Within LDA on r²SCAN+rVV10 geometries, an unsupported 6-cation-layer HfO2 (100) slab cleaved from the antipolar Pbca phase (orientation referred to a 10.0 Å × 5.2 Å × 5.0 Å cell, in-plane strain εxx = εyy = +1.5%, uncovered faces) (remark: not checked against measurements) is found to have an energy of the equally strained crystal that it was cut from relative to the bulk monoclinic (P21/c) phase without strain of 68.6 meV per cation.
a free-standing (111) film of 5 cation layers cut from polar orthorhombic (Pca21) ZrO2 (polar axis c, at -3% biaxial strain, bare, faces named by its polarization as cut) was studied in one-shot HSE06 on r²SCAN+rVV10 orbitals and geometries (remark: not checked against measurements), where its energy of the equally strained crystal that it was cut from relative to the bulk monoclinic (P21/c) phase without strain equals 136.6 meV per cation.